DFT results

| crystal | space group | system | theory | remark | result |
|---|---|---|---|---|---|
| rhombohedral indium gallium zinc oxide | R3m | substitutional N impurity at the O site, on the 3a site with 3 Ga neighbours at a mean 1.91 Å | r2SCAN | - | closest nitrogen–gallium distance, charge state +1 1.95 Å; off-center displacement of N (charge state +1) 0.24 Å; closest nitrogen–gallium distance, charge state 0 1.93 Å; off-center displacement of N (charge state 0) 0.04 Å; closest nitrogen–gallium distance, charge state -1 1.87 Å; off-center displacement of N (charge state -1) 0.09 Å |
| monoclinic gallium oxide | - | N in an interstitial position | DD-RSH-CAM | the guest may have taken a host atom's site | closest nitrogen–gallium distance, charge state -3 1.81 Å |
| zinc-blende GaSb | F-43m | N on Sb's site | DD-RSH-CAM | - | closest nitrogen–gallium distance, charge state 0 2.11 Å; off-center displacement of N (charge state 0) 0.00 Å; closest nitrogen–gallium distance, charge state -1 2.07 Å; off-center displacement of N (charge state -1) 0.02 Å; closest nitrogen–gallium distance, charge state -2 2.04 Å; off-center displacement of N (charge state -2) 0.05 Å |
| zinc-blende gallium phosphide | - | substitutional N impurity at the P site | DD-RSH-CAM | - | closest nitrogen–gallium distance, charge state 0 2.07 Å; off-center displacement of N (charge state 0) 0.00 Å; closest nitrogen–gallium distance, charge state -1 2.03 Å; off-center displacement of N (charge state -1) 0.02 Å |